tetragonal ordered Mg0.5Zn0.5Se in P-4m2, No. 115, at 600 K by r2SCAN+rVV10 -> heat-carrier mean free path (median) 46 nm, κ-weighted median phonon speed 2.3 km s⁻¹, median lifetime of heat-carrying phonons 19 ps